DFT results

r2SCAN+rVV10 predicts that BaIrP (P213) has a shear modulus of 37 GPa and a Young modulus of 99 GPa. DFT (r2SCAN) predicts that tetragonal NaAuF4 (sodium tetrafluoroaurate) (I4/mcm) has a shear modulus of 20 GPa and a Young modulus of 52 GPa. DFT (PBE) gives LiB4N4 (P-6m2) a shear modulus of 94 GPa and a Young modulus of 228 GPa. DFT (r2SCAN) predicts that tetragonal Cu2 O2 Yb1 (I41/amd) has a shear modulus of 26 GPa and a Young modulus of 71 GPa. r2SCAN+rVV10 gives monoclinic NaBO2 (sodium metaborate) (P21/c) a shear modulus of 42.6 GPa and a Young modulus of 106 GPa. DFT (PBE) predicts that tetragonal B4 Re4 Y1 (P42/n) has a shear modulus of 107 GPa and a Young modulus of 281 GPa. r2SCAN+rVV10 predicts that monoclinic Cl5 F2 In1 Sc2 (C2/m) has a shear modulus of 12 GPa and a Young modulus of 30 GPa. DFT (PBE) gives orthorhombic VOF (vanadium(III) oxyfluoride) (Pca21) a shear modulus of 65 GPa and a Young modulus of 169 GPa. DFT (PBE) predicts that hexagonal Er1 Pt1 Sn1 (P-62m) has a shear modulus of 54.3 GPa and a Young modulus of 140 GPa. r2SCAN+rVV10 gives monoclinic K1 Na1 O3 Ti1 (C2/c) a shear modulus of 32 GPa and a Young modulus of 84 GPa. r2SCAN+rVV10 predicts that rhombohedral La1 O2 Rb1 (R-3m) has a shear modulus of 38 GPa and a Young modulus of 98 GPa. DFT (r2SCAN) gives hexagonal B1 Ni1 V1 (P-62m) a shear modulus of 161 GPa and a Young modulus of 404 GPa.